Calculations on Ca3TiCAs2 (space group P-6m2) (at 1 GPa) with PBE (remark: not the ground state) yield a magnetic moment of 0.17 μB per atom.
With PBEsol, we obtain for rhombohedral CuMnS₂ (space group R3̄m) a magnetic moment of 0.00 μB per atom.
Calculations on MnFe6Co (space group P4/mmm) (-1% biaxial strain in the (001) plane) with PBE yield a magnetic moment of 2.03 μB per atom.
With PBE, we obtain for tetragonal Fe₄Ni (space group I4/mmm) a magnetic moment of 2.07 μB per atom. Measurements on Fe0.8Ni0.2 (alloy) find a saturation moment per atom of 2.22 μB.
Calculations on rhombohedral LuV (space group R3̄m) with PBEsol (remark: not the ground state) yield a magnetic moment of 0.91 μB per atom.
Calculations on trigonal CrTiHfN₃ (space group P3m1) (biaxially strained by -1% in the (0001) plane) with PBEsol yield a magnetic moment of 0.36 μB per atom.
With PBEsol, we obtain for IrCo9Al2 (space group P-3m1) (at 2.5 GPa) a magnetic moment of 1.09 μB per atom.
Calculations on NiAs-type chromium antimonide (collinear AFM, moments changing sign from one (0001) plane to the next) with SCAN yield a magnetic moment of 0.00 μB per atom.